Compound  Space group  Case  Theory  Theoretical VBM–CBM gap [eV]
HfAlNaO4  I-4  with the lattice vectors of NaAlVO4  HSEsol  6.0
NbLaSi3  P63/mmc  -  PBEsol  0.0
Al3Rh2Mn  P4/mmm  biaxial ε∥ = +2%, (110) plane  HSE06  0.0
LiCdInSe3  Cm  +2.4% biaxial strain in the (001) plane  HSE06  1.9